Computed values

Task: estimate the LAK on r²SCAN geometries result for a Ga atom (neighbours O at 1.80, 1.84 and 1.93 Å; H at 1.65 Å; nearest metal Zn at 3.05 Å; 1.65 Å from the defect) at an O vacancy holding one H (charge +1; as H on metal; the missing O was bonded to 1 In, 1 Ga and 2 Zn; nearest metals Ga at 1.9 Å, Zn at 2.1 Å, Zn at 2.5 Å, In at 2.6 Å and Ga at 3.5 Å) in amorphous InGaZnO₄ quenched at 3 K/ps (remark: such values missed their lab check; a learned potential made the glass).
Answer: quadrupole coupling C_Q of ⁷¹Ga -16.0 MHz and field-gradient asymmetry η 0.18